Computed values

We ran PBEsol on the WTa4(100) surface [I4/m] (3.6 Å slab) and found that its surface energy is 3.12 J/m².

When the Ga4Eu(100) surface [I4/mmm] (4.3 Å slab) is calculated with HISS (remark: doubtful: it includes the strain energy of another functional's geometry), the surface energy is 0.86 J/m².

When the Sn2InPd2RhY3(010) surface [Amm2] (13.3 Å slab) is calculated with SevenNet-0 (machine-learned potential), the surface energy is 0.96 J/m².

We ran PET-OMAD-S (machine-learned potential) on the Al2Cu3Ag(11-20) surface [P3m1] (8.2 Å slab) and found that its surface energy is 1.35 J/m².

When the Pt6MnMg5(001) surface [Immm] (12.4 Å slab) is calculated with HSE06 (remark: doubtful: it includes the strain energy of another functional's geometry), the surface energy is 1.55 J/m².

When the (110) surface of FePdNi4 [C2/m] (12.8 Å film) is calculated with HSEsol (remark: doubtful: it includes the strain energy of another functional's geometry), the surface energy is 2.05 J/m².

We ran MACE-MPA-0 (machine-learned potential) on the (110) surface of FePt5 [P4/mmm] (7.7 Å film) and found that its surface energy is 2.07 J/m².

We ran PBEsol on the TiBa2Se4(100) surface [I4/mmm] (12.3 Å slab) and found that its surface energy is 0.45 J/m².

We ran HSE06 on the (010) surface of CdSnAsSb [Cc] (9.0 Å film) (remark: doubtful: it includes the strain energy of another functional's geometry) and found that its surface energy is 0.45 J/m².

When the copper germanium sulfide(010) surface [Imm2] (16.5 Å slab) is calculated with PET-OMat-S (machine-learned potential), the surface energy is 0.28 J/m².

We ran PBEsol on the Sn6MgBa2(11-20) surface [P-3m1] (6.9 Å slab) and found that its surface energy is 0.61 J/m².

When the (101) surface of BaScAs [P4/nmm] (7.9 Å film) is calculated with r2SCAN, the surface energy is 0.85 J/m².